DFT results

Cs2SrSn2Se2S2 in C2/m
functional: TASK
electron effective mass: 0.54 electron masses

Ga5N3As2 in R3m, at 5 GPa
functional: DFT-PBEsol
lowest optical phonon at the zone centre (negative if imaginary): 34.47 cm⁻¹

Mn3Pt in Pm-3m
functional: rMS-RPBEl
remark: doubtful
formation energy: 0.0 eV per atom

MoMn2Pt in C2/m
functional: SOGGA11
density of states within about 0.4 eV of the Fermi level: 1.004 states/eV per atom
spin polarisation near the Fermi level: -14.85 %
largest spin moment on one atom: 0.950 μB

LaZrSbO6 in P312
functional: DFT-PBEsol
bulk modulus: 134 GPa

Hf3ZrC2N2 in P4mm, on the lattice of Hf3TiC2N2
functional: DFT-PBEsol
density of states within about 0.2 eV of the Fermi level: 0.193 states/eV per atom

TiAg in Pmma
functional: HISS
computed band gap: 0.0 eV

LuScSi in I4/mmm
functional: DFT (r2SCAN)
bulk modulus: 82 GPa

GaB3N4 in P-43m
functional: PBEsol+D4
Vickers hardness (empirical estimate): 36.59 GPa
longitudinal speed of sound in a polycrystal: 11.77 km/s
transverse speed of sound in a polycrystal: 7.215 km/s
elastic Debye temperature: 1236 K

Cd4SSe2Te in R3m, -2% biaxial strain in the (10-10) plane
functional: BEEF-vdW
energy relative to the unstrained cell: 5.206 meV/atom
mean in-plane stress, positive in tension: -1.214 GPa

ordered Mg0.5Zn0.5Zr2 in P4/mmm
functional: vdW-DF2
remark: doubtful: it relaxed to a cell whose proportions differ from the given one's by over 8%
density of states within about 0.4 eV of the Fermi level: 1.057 states/eV per atom

GeSn2C3 in P3m1
functional: DFT-PBEsol
lowest optical phonon at the zone centre (negative if imaginary): 60.15 cm⁻¹